* rubidium hexachloroplumbate [Fm-3m, No. 225]: r2SCAN, from the elastic constants compressional wave speed in the polycrystal 2.56 km/s, S-wave velocity VS of the polycrystalline aggregate 1.42 km/s, θD from the elastic constants Cij 150 K